Relaxed structures from a DFT study of Ir on Si's site at the Frank partial of interstitial type in Si (Fd-3m)

They can include metastable forms and reference structures, such as a clean host or a free molecule. Learned potentials proposed many of the starting structures, and made any amorphous part.

The defect in the dipole's cell (IrSi623, charge +1), relaxed in r2SCAN:
624
Lattice="20.0514 -20.3168 -0.0005 20.2121 20.3168 -0.0013 0 0 15.3992" pbc="T T T"
Si 25.356 -12.396 0.017
Si 25.372 -10.053 0.049
Si 18.651 -9.757 0.02
Si 14.12 -9.161 0.01
Si 20.9 -9.01 0.035
Si 14.137 -6.769 0.044
Si 30.021 6.505 -0.002
Si 25.569 6.786 0.035
Si 18.798 9.019 0.034
Si 25.583 9.179 0.001
Si 21.046 9.77 0.015
Si 14.333 12.393 0.018
Si 16.607 12.968 -0.001
Si 27.657 -9.528 0.088
Si 27.654 -7.147 0.094
Si 20.925 -6.66 0.069
Si 29.917 -6.576 0.098
Si 23.204 -5.974 0.082
Si 16.373 -5.896 0.064
Si 29.941 -4.184 0.109
Si 23.247 -3.601 0.114
Si 16.387 -3.516 0.111
Si 25.532 -2.895 0.123
Si 11.8 -2.811 0.119
Si 18.668 -2.737 0.115
Si 21.046 2.75 0.112
Si 27.894 2.829 0.071
Si 23.326 3.53 0.099
Si 16.455 3.601 0.128
Si 23.335 5.911 0.056
Si 16.497 5.976 0.09
Si 9.776 6.556 0.123
Si 18.776 6.668 0.069
Si 12.041 7.137 0.108
Si 12.037 9.519 0.088
Si 14.321 10.05 0.052
Si 25.467 -0.477 0.188
Si 18.723 -0.366 0.178
Si 27.686 0.343 0.237
Si 21.003 0.378 0.171
Si 14.167 2.892 0.158
Si 9.756 4.16 0.172
Si 14.177 0.472 0.271
Si 11.913 -0.296 0.425
Si 8.29 -1.338 1.476
Si 6.001 -1.137 1.606
Ir 30.92 1.235 1.555
Si 5.938 1.124 1.663
Si 33.272 1.245 1.703
Si 22.071 18.348 1.745
Si 19.716 -19.146 1.769
Si 6.383 -4.768 1.844
Si 8.5 -3.633 1.842
Si 35.725 -1.89 1.799
Si 33.587 -1.032 1.752
Si 3.825 1.954 1.751
Si 37.778 1.983 1.761
Si 22.122 16.007 1.842
Si 19.923 19.161 1.771
Si 24.114 -16.064 1.876
Si 17.561 -15.991 1.856
Si 19.757 -15.199 1.868
Si 26.44 -13.255 1.941
Si 13.094 -13.179 1.886
Si 19.758 -12.866 1.905
Si 15.276 -12.216 1.901
Si 21.995 -12.136 1.921
Si 15.282 -9.862 1.932
Si 10.813 -9.569 1.898
Si 17.51 -9.01 1.949
Si 10.858 -7.189 1.891
Si 33.321 -4.746 1.896
Si 35.598 -4.21 1.88
Si 31.332 3.534 1.874
Si 6.359 4.736 1.9
Si 33.347 4.82 1.868
Si 28.851 7.206 1.897
Si 22.196 9.031 1.941
Si 28.897 9.589 1.894
Si 24.424 9.889 1.922
Si 17.702 12.154 1.919
Si 24.43 12.246 1.888
Si 19.935 12.884 1.899
Si 13.247 13.246 1.944
Si 26.614 13.222 1.869
Si 19.928 15.217 1.861
Si 28.739 -10.446 2.017
Si 22.022 -9.798 1.957
Si 24.301 -9.167 1.975
Si 30.995 -7.5 2.016
Si 24.334 -6.796 2.001
Si 17.526 -6.649 1.985
Si 26.622 -6.169 2.017
Si 12.981 -6.027 1.972
Si 19.79 -5.877 1.998
Si 26.693 -3.741 2.033
Si 12.97 -3.592 2.034
Si 19.824 -3.514 2.035
Si 28.994 -3.061 2.027
Si 22.116 -2.786 2.044
Si 15.232 -2.734 2.043
Si 29.042 -0.517 2.049
Si 24.494 2.747 2.026
Si 19.891 3.529 2.033
Si 26.757 3.607 2.009
Si 19.92 5.893 1.996
Si 26.731 6.045 1.961
Si 13.108 6.204 2.037
Si 22.182 6.668 1.977
Si 15.389 6.822 2.012
Si 8.693 7.491 2.033
Si 15.41 9.185 1.978
Si 17.683 9.818 1.956
Si 10.953 10.437 2.015
Si 22.157 -0.41 2.102
Si 24.438 0.349 2.136
Si 17.579 0.421 2.11
Si 17.601 2.797 2.055
Si 10.79 3.153 2.132
Si 13.07 3.796 2.074
Si 15.309 -0.34 2.168
Si 10.871 0.716 2.426
Si 8.816 -0.067 3.339
Si 34.569 1.953 3.534
Si 5.021 -1.928 3.553
Si 30.971 0.185 3.565
Si 7.138 1.594 3.583
Si 20.734 -18.342 3.697
Si 32.49 -1.631 3.716
Si 2.865 -1.159 3.66
Si 36.814 -1.131 3.689
Si 2.822 1.154 3.676
Si 36.738 1.181 3.656
Si 18.902 18.358 3.694
Si 20.829 -16 3.788
Si 23.046 -15.262 3.804
Si 16.482 -15.217 3.791
Si 16.439 -12.895 3.822
Si 23.079 -12.948 3.843
Si 18.652 -12.09 3.834
Si 11.96 -10.218 3.826
Si 9.707 -6.537 3.806
Si 5.177 -4.217 3.76
Si 9.725 -4.147 3.79
Si 32.253 -3.924 3.841
Si 7.441 3.878 3.821
Si 30.03 4.151 3.778
Si 34.53 4.242 3.788
Si 30.016 6.553 3.801
Si 32.134 7.736 3.811
Si 25.584 9.18 3.848
Si 27.745 10.247 3.817
Si 21.048 12.111 3.826
Si 27.787 12.613 3.797
Si 23.261 12.92 3.809
Si 16.609 12.964 3.837
Si 23.22 15.242 3.771
Si 16.631 15.281 3.795
Si 18.848 16.015 3.781
Si 25.359 -12.392 3.866
Si 25.376 -10.047 3.898
Si 18.659 -9.749 3.869
Si 27.66 -9.519 3.936
Si 14.123 -9.156 3.859
Si 20.909 -9.001 3.885
Si 27.656 -7.133 3.943
Si 14.139 -6.765 3.894
Si 20.938 -6.649 3.917
Si 29.914 -6.543 3.942
Si 23.221 -5.961 3.93
Si 16.375 -5.894 3.914
Si 27.961 2.852 3.938
Si 23.332 3.53 3.942
Si 23.336 5.911 3.903
Si 16.497 5.977 3.939
Si 18.776 6.668 3.918
Si 25.57 6.786 3.881
Si 18.798 9.02 3.883
Si 12.036 9.521 3.938
Si 21.047 9.77 3.863
Si 14.321 10.049 3.901
Si 14.335 12.392 3.868
Si 29.935 -4.132 3.961
Si 23.276 -3.584 3.958
Si 16.389 -3.514 3.96
Si 25.58 -2.886 3.971
Si 11.799 -2.811 3.969
Si 18.671 -2.736 3.963
Si 25.672 -0.474 4.038
Si 18.726 -0.365 4.024
Si 21.008 0.378 4.013
Si 21.051 2.75 3.957
Si 14.167 2.892 4.008
Si 16.455 3.601 3.977
Si 9.755 4.16 4.022
Si 9.775 6.557 3.973
Si 12.04 7.138 3.958
Si 28.014 0.346 4.14
Si 14.175 0.472 4.121
Si 11.911 -0.296 4.275
Si 8.287 -1.337 5.327
Si 5.999 -1.138 5.457
Si 5.934 1.123 5.514
Si 33.741 1.159 5.509
Si 31.47 1.446 5.515
Si 19.705 -19.145 5.612
Si 35.849 -1.953 5.623
Si 33.746 -1.106 5.593
Si 3.822 1.955 5.602
Si 37.763 1.986 5.597
Si 22.066 18.35 5.593
Si 19.915 19.16 5.617
Si 24.114 -16.063 5.726
Si 17.564 -15.99 5.709
Si 19.759 -15.201 5.719
Si 13.097 -13.175 5.736
Si 10.812 -9.566 5.749
Si 10.857 -7.188 5.742
Si 6.383 -4.768 5.693
Si 35.631 -4.252 5.731
Si 8.5 -3.632 5.692
Si 31.22 3.73 5.732
Si 6.359 4.737 5.749
Si 33.341 4.823 5.718
Si 28.854 7.204 5.739
Si 28.897 9.589 5.737
Si 24.431 12.246 5.737
Si 19.936 12.884 5.748
Si 26.614 13.223 5.718
Si 19.928 15.215 5.709
Si 22.122 16.008 5.69
Si 26.44 -13.253 5.79
Si 19.757 -12.869 5.755
Si 15.279 -12.211 5.751
Si 21.992 -12.142 5.771
Si 15.283 -9.857 5.782
Si 22.016 -9.806 5.807
Si 24.292 -9.18 5.825
Si 17.513 -9.007 5.798
Si 17.53 -6.646 5.833
Si 12.98 -6.027 5.822
Si 19.795 -5.873 5.845
Si 33.342 -4.752 5.767
Si 19.921 5.893 5.844
Si 26.732 6.05 5.807
Si 22.183 6.668 5.824
Si 22.197 9.031 5.79
Si 15.41 9.185 5.828
Si 17.683 9.82 5.804
Si 24.425 9.888 5.77
Si 17.701 12.157 5.766
Si 13.254 13.242 5.796
Si 28.74 -10.441 5.866
Si 30.997 -7.486 5.86
Si 24.316 -6.815 5.854
Si 26.598 -6.201 5.874
Si 26.645 -3.793 5.9
Si 12.969 -3.591 5.883
Si 19.833 -3.51 5.88
Si 28.924 -3.151 5.942
Si 22.129 -2.782 5.886
Si 15.232 -2.734 5.892
Si 22.191 -0.406 5.919
Si 24.49 0.354 5.944
Si 17.603 2.797 5.902
Si 24.5 2.752 5.866
Si 19.893 3.529 5.879
Si 26.757 3.615 5.854
Si 13.07 3.796 5.923
Si 13.107 6.203 5.886
Si 15.389 6.822 5.861
Si 8.693 7.494 5.882
Si 10.953 10.447 5.861
Si 15.31 -0.34 6.016
Si 17.58 0.422 5.955
Si 10.789 3.153 5.981
Si 28.885 -0.709 6.227
Si 10.867 0.716 6.277
Si 8.81 -0.067 7.191
Si 30.884 0.061 7.266
Si 5.019 -1.929 7.404
Si 7.13 1.594 7.436
Si 20.721 -18.344 7.548
Si 32.556 -1.595 7.505
Si 2.861 -1.161 7.51
Si 2.812 1.153 7.525
Si 36.808 1.173 7.54
Si 34.664 1.96 7.472
Si 20.828 -16.002 7.639
Si 16.478 -15.215 7.639
Si 5.178 -4.22 7.611
Si 9.724 -4.146 7.64
Si 36.832 -1.142 7.552
Si 34.523 4.25 7.638
Si 27.787 12.612 7.646
Si 23.22 15.241 7.62
Si 18.858 16.01 7.635
Si 18.917 18.353 7.555
Si 23.046 -15.266 7.655
Si 23.077 -12.951 7.693
Si 16.438 -12.895 7.673
Si 25.357 -12.395 7.716
Si 18.651 -12.092 7.684
Si 11.959 -10.219 7.676
Si 25.373 -10.051 7.748
Si 18.655 -9.752 7.72
Si 14.122 -9.155 7.709
Si 20.904 -9.006 7.735
Si 14.139 -6.764 7.743
Si 9.707 -6.536 7.657
Si 32.254 -3.884 7.678
Si 7.439 3.877 7.671
Si 29.963 4.198 7.661
Si 29.991 6.581 7.671
Si 25.57 6.788 7.731
Si 32.129 7.736 7.661
Si 18.799 9.02 7.731
Si 25.584 9.18 7.698
Si 21.048 9.77 7.712
Si 27.745 10.245 7.667
Si 21.049 12.111 7.676
Si 14.337 12.389 7.722
Si 23.262 12.92 7.659
Si 16.614 12.953 7.694
Si 16.645 15.267 7.659
Si 27.658 -9.525 7.788
Si 27.656 -7.143 7.797
Si 20.929 -6.655 7.768
Si 29.92 -6.564 7.804
Si 23.209 -5.969 7.782
Si 16.376 -5.893 7.762
Si 29.942 -4.168 7.839
Si 23.257 -3.593 7.813
Si 16.391 -3.514 7.807
Si 25.544 -2.886 7.831
Si 11.799 -2.811 7.819
Si 18.673 -2.735 7.808
Si 21.025 0.378 7.843
Si 21.052 2.751 7.803
Si 27.907 2.839 7.798
Si 23.332 3.529 7.788
Si 16.456 3.601 7.824
Si 23.337 5.911 7.75
Si 16.498 5.976 7.788
Si 9.774 6.556 7.822
Si 18.777 6.669 7.766
Si 12.039 7.138 7.806
Si 12.036 9.522 7.784
Si 14.322 10.046 7.753
Si 25.546 -0.463 7.93
Si 18.737 -0.364 7.861
Si 14.167 2.892 7.856
Si 9.754 4.159 7.871
Si 14.175 0.472 7.968
Si 11.911 -0.296 8.123
Si 27.802 0.318 8.065
Si 8.281 -1.339 9.178
Si 31.375 1.36 9.237
Si 5.992 -1.138 9.309
Si 33.735 -1.107 9.436
Si 5.923 1.123 9.367
Si 33.661 1.154 9.36
Si 22.071 18.348 9.449
Si 19.723 -19.147 9.483
Si 6.383 -4.773 9.546
Si 8.499 -3.634 9.543
Si 35.839 -1.949 9.481
Si 3.806 1.951 9.458
Si 37.789 1.985 9.484
Si 22.127 16.006 9.542
Si 19.923 19.158 9.478
Si 24.111 -16.068 9.577
Si 17.562 -15.99 9.559
Si 19.757 -15.202 9.569
Si 26.438 -13.257 9.64
Si 13.085 -13.194 9.583
Si 19.755 -12.871 9.606
Si 15.269 -12.222 9.6
Si 21.989 -12.145 9.621
Si 15.277 -9.866 9.631
Si 10.811 -9.565 9.599
Si 17.506 -9.014 9.647
Si 10.857 -7.187 9.592
Si 33.331 -4.742 9.604
Si 35.623 -4.25 9.58
Si 31.195 3.662 9.551
Si 6.356 4.734 9.599
Si 33.31 4.797 9.564
Si 28.838 7.224 9.603
Si 22.198 9.031 9.64
Si 28.89 9.6 9.598
Si 24.426 9.889 9.621
Si 17.706 12.15 9.621
Si 24.43 12.246 9.588
Si 19.938 12.881 9.599
Si 13.251 13.248 9.643
Si 26.617 13.214 9.573
Si 19.934 15.213 9.563
Si 28.739 -10.449 9.716
Si 22.011 -9.81 9.657
Si 24.287 -9.186 9.675
Si 31 -7.505 9.715
Si 24.308 -6.823 9.704
Si 17.522 -6.652 9.683
Si 26.588 -6.209 9.723
Si 12.981 -6.026 9.672
Si 19.785 -5.881 9.696
Si 26.625 -3.801 9.748
Si 12.97 -3.591 9.732
Si 19.818 -3.517 9.731
Si 22.106 -2.788 9.739
Si 15.234 -2.734 9.74
Si 24.475 2.749 9.725
Si 17.602 2.797 9.75
Si 19.891 3.529 9.726
Si 26.733 3.612 9.714
Si 19.921 5.894 9.693
Si 26.723 6.051 9.663
Si 13.108 6.203 9.734
Si 22.184 6.669 9.673
Si 15.39 6.819 9.711
Si 8.691 7.489 9.732
Si 15.412 9.181 9.678
Si 17.686 9.815 9.656
Si 10.954 10.434 9.713
Si 28.904 -3.164 9.792
Si 22.133 -0.412 9.787
Si 17.584 0.421 9.796
Si 24.397 0.352 9.822
Si 10.791 3.153 9.83
Si 13.071 3.796 9.772
Si 15.312 -0.34 9.861
Si 28.829 -0.724 10.065
Si 10.871 0.715 10.125
Si 8.815 -0.067 11.037
Si 30.838 0.062 11.088
Si 5.014 -1.929 11.258
Si 32.518 -1.591 11.342
Si 7.136 1.594 11.28
Si 34.6 1.944 11.323
Si 20.712 -18.347 11.425
Si 2.855 -1.161 11.37
Si 36.823 -1.141 11.409
Si 2.806 1.152 11.391
Si 36.76 1.172 11.395
Si 18.91 18.355 11.41
Si 20.825 -16.005 11.491
Si 23.043 -15.268 11.505
Si 16.467 -15.224 11.486
Si 23.074 -12.955 11.544
Si 16.43 -12.902 11.521
Si 18.643 -12.098 11.534
Si 11.958 -10.224 11.524
Si 9.709 -6.539 11.508
Si 5.176 -4.219 11.461
Si 9.726 -4.147 11.491
Si 32.242 -3.885 11.522
Si 7.44 3.878 11.52
Si 29.966 4.169 11.492
Si 34.51 4.239 11.48
Si 29.996 6.559 11.511
Si 32.125 7.729 11.508
Si 27.75 10.237 11.533
Si 21.048 12.11 11.529
Si 27.79 12.607 11.507
Si 23.261 12.919 11.511
Si 16.614 12.955 11.543
Si 23.22 15.242 11.474
Si 16.643 15.269 11.505
Si 18.856 16.011 11.483
Si 25.354 -12.399 11.566
Si 25.369 -10.057 11.598
Si 18.649 -9.757 11.569
Si 27.654 -9.532 11.636
Si 14.119 -9.159 11.559
Si 20.898 -9.012 11.584
Si 27.649 -7.152 11.645
Si 14.137 -6.767 11.593
Si 20.921 -6.661 11.617
Si 23.199 -5.977 11.631
Si 16.372 -5.896 11.613
Si 27.898 2.824 11.646
Si 23.315 3.535 11.641
Si 23.332 5.915 11.604
Si 16.499 5.976 11.639
Si 18.777 6.668 11.618
Si 25.566 6.792 11.584
Si 18.799 9.02 11.585
Si 25.583 9.182 11.551
Si 12.038 9.516 11.636
Si 21.048 9.769 11.564
Si 14.323 10.045 11.599
Si 14.338 12.387 11.565
Si 29.914 -6.577 11.65
Si 29.93 -4.184 11.68
Si 23.24 -3.601 11.661
Si 16.386 -3.517 11.659
Si 25.523 -2.899 11.678
Si 11.801 -2.812 11.668
Si 18.665 -2.738 11.661
Si 18.71 -0.366 11.718
Si 20.982 0.379 11.703
Si 21.038 2.751 11.656
Si 14.169 2.892 11.706
Si 16.457 3.6 11.676
Si 9.755 4.158 11.721
Si 9.775 6.555 11.673
Si 12.04 7.135 11.657
Si 25.507 -0.475 11.771
Si 14.181 0.472 11.817
Si 27.76 0.293 11.902
Si 11.916 -0.296 11.972
Si 8.29 -1.338 13.025
Si 31.309 1.347 13.098
Si 6.001 -1.138 13.156
Si 5.939 1.123 13.213
Si 33.604 1.156 13.235
Si 19.673 -19.146 13.348
Si 35.811 -1.942 13.332
Si 33.699 -1.106 13.278
Si 3.828 1.954 13.304
Si 22.055 18.351 13.307
Si 19.9 19.159 13.34
Si 24.114 -16.064 13.427
Si 17.553 -15.997 13.406
Si 19.75 -15.208 13.418
Si 13.083 -13.196 13.43
Si 15.266 -12.224 13.449
Si 10.858 -7.193 13.443
Si 6.383 -4.767 13.395
Si 33.337 -4.753 13.435
Si 35.622 -4.247 13.424
Si 8.501 -3.632 13.392
Si 37.72 1.977 13.355
Si 31.201 3.653 13.386
Si 6.359 4.736 13.449
Si 33.313 4.797 13.41
Si 24.43 12.246 13.439
Si 26.613 13.223 13.421
Si 19.926 15.217 13.415
Si 22.12 16.009 13.394
Si 26.44 -13.255 13.491
Si 19.748 -12.876 13.455
Si 21.983 -12.151 13.471
Si 15.276 -9.868 13.481
Si 22.005 -9.817 13.506
Si 10.812 -9.574 13.45
Si 24.279 -9.196 13.525
Si 17.505 -9.015 13.498
Si 17.522 -6.654 13.534
Si 12.98 -6.029 13.522
Si 19.784 -5.882 13.547
Si 19.919 5.892 13.546
Si 26.724 6.049 13.51
Si 22.182 6.668 13.528
Si 28.865 7.174 13.468
Si 22.196 9.03 13.492
Si 15.411 9.185 13.528
Si 28.903 9.568 13.461
Si 17.684 9.82 13.508
Si 24.424 9.888 13.473
Si 17.7 12.158 13.475
Si 19.935 12.884 13.451
Si 13.252 13.241 13.485
Si 28.739 -10.447 13.566
Si 31.001 -7.506 13.562
Si 24.296 -6.836 13.552
Si 26.573 -6.229 13.571
Si 26.599 -3.831 13.59
Si 12.969 -3.593 13.584
Si 19.816 -3.519 13.583
Si 28.866 -3.203 13.62
Si 22.104 -2.79 13.591
Si 15.232 -2.735 13.592
Si 22.11 -0.413 13.632
Si 17.601 2.797 13.604
Si 24.466 2.751 13.57
Si 19.89 3.528 13.583
Si 26.722 3.62 13.55
Si 13.072 3.796 13.623
Si 13.109 6.203 13.586
Si 15.39 6.821 13.561
Si 8.693 7.49 13.582
Si 10.955 10.433 13.563
Si 15.309 -0.34 13.717
Si 17.579 0.421 13.659
Si 24.363 0.356 13.654
Si 10.791 3.153 13.681
Si 28.782 -0.779 13.85
Si 10.874 0.716 13.974
Si 8.818 -0.068 14.887
Si 30.756 -0.049 14.914
Si 5.023 -1.928 15.103
Si 7.142 1.595 15.132
Si 32.491 -1.626 15.19
Si 2.867 -1.159 15.212
Si 2.822 1.153 15.226
Si 34.485 1.938 15.233
Si 20.733 -18.343 15.251
Si 20.827 -16.001 15.338
Si 16.47 -15.226 15.335
Si 5.176 -4.217 15.31
Si 9.726 -4.147 15.34
Si 36.776 -1.138 15.273
Si 36.675 1.174 15.279
Si 34.512 4.239 15.326
Si 27.787 12.612 15.348
Si 23.22 15.242 15.321
Si 18.845 16.016 15.336
Si 18.875 18.361 15.271
Si 23.044 -15.265 15.354
Si 23.076 -12.951 15.393
Si 16.429 -12.903 15.37
Si 18.643 -12.098 15.383
Si 11.958 -10.23 15.376
Si 9.707 -6.538 15.356
Si 32.252 -3.915 15.353
Si 7.441 3.879 15.37
Si 30.021 4.063 15.371
Si 32.128 7.719 15.361
Si 27.745 10.245 15.371
Si 21.048 12.111 15.378
Si 23.261 12.92 15.36
Si 16.628 15.286 15.364
